crystal; symmetry; system; functional; remark; result
Mn3Sn; P63/mmc; -; DFT (LDA); doubtful; "electronic density of states near the Fermi level (within about 0.2 eV) 0.989 states/eV per atom; spin polarisation in the vicinity of the Fermi level 2.08 %"
α-SnO; P4/nmm; -; DFT (LDA); -; electronic density of states near the Fermi level (within about 0.2 eV) 0.036 states/eV per atom
barium silicide (BaSi2); P6/mmm, hexagonal; (11-20)-oriented surface, 10.3-Å-thick slab; PBE+D3; -; electronic density of states near the Fermi level (within about 0.2 eV) 0.271 states/eV per atom
fcc copper(001) slab; -; 7.1-Å-thick slab; DFT-PBEsol; -; electronic density of states near the Fermi level (within about 0.2 eV) 0.363 states/eV per atom
tantalum(IV) carbide (TaC); -; (001)-oriented slab, thickness of about 13 Å, with substitution of the outermost Ta by Zr; DFT-PBEsol; -; electronic density of states near the Fermi level (within about 0.2 eV) 0.307 states/eV per atom
TiGaSb; Fdd2, orthorhombic; -; rev-vdW-DF2; -; electronic density of states near the Fermi level (within about 0.2 eV) 0.387 states/eV per atom
ZrTa5C6(100) slab; C2/m, monoclinic; 9.6-Å-thick slab; DFT-PBE; -; electronic density of states near the Fermi level (within about 0.2 eV) 0.333 states/eV per atom
SrCd; -; (110) film, about 11 Å thick, with Ca for the outermost Sr; LDA (VWN); -; electronic density of states near the Fermi level (within about 0.2 eV) 0.849 states/eV per atom
molybdenum(IV) telluride (MoTe2); P21/m, monoclinic; ultrathin sheet, 1-layer slab; DFT-PBE; -; electronic density of states near the Fermi level (within about 0.2 eV) 0.255 states/eV per atom
Ru2IrNi2Al5(110) slab; P4mm, tetragonal; 8.4-Å-thick slab; DFT (LDA); -; electronic density of states near the Fermi level (within about 0.2 eV) 0.618 states/eV per atom
L10 NiFe(110) slab; P4/mmm, tetragonal; 5.2-Å-thick slab; DFT-PBEsol; -; "electronic density of states near the Fermi level (within about 0.2 eV) 1.036 states/eV per atom; largest on-site spin moment 2.940 μB"
LaY; P63/mmc, hexagonal; -; DFT-PBE; -; "electronic density of states near the Fermi level (within about 0.2 eV) 1.489 states/eV per atom; average Fermi velocity 2.701 10⁵ m/s"
NiCuZn2; Pmmm; -; DFT-PBEsol; -; electronic density of states near the Fermi level (within about 0.2 eV) 0.398 states/eV per atom
Sr; Im-3m; (311) surface, 5.1 Å film; DFT-PBEsol; doubtful; electronic density of states near the Fermi level (within about 0.2 eV) 1.095 states/eV per atom
LaPd2Al2; P4/nmm; (100) surface, 8.8 Å film; DFT-PBEsol; -; electronic density of states near the Fermi level (within about 0.2 eV) 0.729 states/eV per atom
Hf2Au; -; (110)-oriented slab, thickness of about 9 Å, with substitution of the outermost Au by Zn; optB88-vdW; -; electronic density of states near the Fermi level (within about 0.2 eV) 1.388 states/eV per atom